Calculated properties

We ran LAK on r2SCAN geometries on an In atom (bonded to 5 O; 3.37 Å from the defect) at interstitial H (charge +1; as a hydroxyl; nearest metals Zn at 2.5 Å, Zn at 2.5 Å, Zn at 2.7 Å, Zn at 2.7 Å and In at 2.8 Å) in amorphous In-Zn oxide (In:Zn = 1:2) (remark: such values missed their lab check, which had only other elements; a learned potential made the glass) and found that its ¹¹⁵In quadrupole coupling C_Q (eQV_zz/h) is 238 MHz.
We ran r2SCAN molecular dynamics on the recoil ejection of TiO from the surface of initially bare TiN(100), then modified (N replaced by 2 O: 8.4 per nm²) (kick along the outward normal to the group TiO as a whole with ligands that it shared with its neighbours, which has 1 Ti-N, 3 Ti-O and 2 O-Ti bonds to the surface and whose Ti lies 2.55 Å below the highest atom, 0.71 nm² cell at 0 K, one trajectory after a recoil of 12.57 eV) and found that its F_restoring on TiO at t = 99.55 fs is 0.68 eV/Å, its F_restoring on TiO at t = 127.61 fs is 0.38 eV/Å, its F_restoring on TiO at t = 155.68 fs is 0.22 eV/Å and its F_restoring on TiO at t = 189.37 fs is 0.17 eV/Å.
When an ordered substitutional alloy with Mg occupying 1/8 of the In sites in indium(III) phosphide (InP) (F-43m, #216) (In7MgP8 (F-43m), uncharged cell, stretched in the [111] direction with all other strains free to relax) is calculated with r²SCAN, the lateral strain ε_lat parallel to [1-10] at 1% axial extension is -0.3 %, the lateral strain ε_lat parallel to [1-10] at 2.5% axial extension is -0.7 %, the lateral strain ε_lat parallel to [1-10] at 5% axial extension is -1.3 %, the lateral strain ε_lat parallel to [1-10] at 7.5% axial extension is -1.9 %, the lateral strain ε_lat parallel to [1-10] at 10% axial extension is -2.3 % and the lateral strain ε_lat parallel to [1-10] at 12.5% axial extension is -2.5 %.
We ran harmonic transition-state theory on optB88-vdW//rev-vdW-DF2 on the reaction MoCp2Cl2* → Mo(cyclo[CCHCHCHCH])CpCl2* + H* on Mo(110) precovered with 1.7 (Cp) per nm² (simulation cell of 1.75 nm² in the surface plane) (remark: the same calculation in rev-vdW-DF2 missed its lab check on clean surfaces' barriers; the barrier may be too low, as DFT didn't follow the whole path; any barrier to entering the layer is left out; may be too fast, as any rise to the separated fragments isn't counted) and found that its log10 of the reactive sticking coefficient at 300 °C, neglecting site blocking by the layer is 0.0.
We ran DD-PBE0 on HSE06 geometries on Os_Al in sapphire (aluminum oxide) (+1 charge state, S = 1, near-C1 symmetry) (remark: not fully relaxed) and found that its total aluminum spin population is 0.03 electrons, its total oxygen spin population is 0.45 electrons and its total osmium spin population is 1.52 electrons.
When the La_Hf-N_O associate in ordered Hf0.5Zr0.5O2 (Pc, #7) (polar orthorhombic phase, Hf and Zr in alternate (001) planes, charge +1, spin 1/2, on the O site with 2 Hf and 2 Zr at a mean 2.19 Å, about C1 symmetry, nucleus: O with 2 Hf at 2.03 to 2.21 Å and 1 Zr at 2.13 Å, 2.64 Å from the atom with the most spin) is calculated with PBEsol on HSE06 geometries (remark: this charge is never the stable one), the a_iso(¹⁷O) is -5.06 MHz, the anisotropic ¹⁷O hyperfine coupling constant b (A∥ = a + 2b) is -5.94 MHz, the CQ(¹⁷O) is 1.41 MHz and the Voronoi spin population of the atom is 0.039 electrons.
When a hydroxyl's O at interstitial H (charge +1) in amorphous mixed oxide of indium, gallium and zinc in the atomic proportions 4:2:3 is calculated with LAK with a full core hole on r2SCAN geometries (remark: such values missed their lab check; a learned potential made the glass; some sites aren't minima in HSE06; some sites include a lasting rearrangement of the glass), the 24-site mean of the normalised first moment M1/M0 of the O K-edge XAS (528–548 eV integration window, 1 eV broadening, calibrated against the measured ZnO peak) is 539.34 eV, the O K-edge XANES centroid energy (min. of 24 sites, range 528–548 eV, broadening 1 eV, calibrated to the expt. ZnO peak) is 538.92 eV, the highest of 24 site-resolved oxygen K-edge absorption centroids (taken from 528 to 548 eV, spectra broadened by 1 eV and calibrated to the experimental ZnO peak) is 539.74 eV, the 1σ of the O K-edge XANES centroid (N = 24 sites) is 0.21 eV and the centre of gravity of the oxygen K-edge absorption spectrum in the range 528–548 eV (broadened by 1 eV, calibrated to the experimental ZnO peak), mean for the 6 sites with 2 In and 1 Zn nearest neighbours is 539.46 eV.
We ran DD-PBE0 on HSE06 geometries on the Al_Sn-F_O associate in tetragonal rutile stannic oxide (charge +1, spin 1/2, about Cs symmetry, nucleus: Al with 5 O at 1.85 to 2.04 Å, part of the defect, 2.04 Å from the atom with the most spin) (remark: the isotropic part lacks core polarization) and found that its a_iso(²⁷Al) is -16.7 MHz and its ²⁷Al dipolar hyperfine coupling b (A∥ = a_iso + 2b) is 0.98 MHz.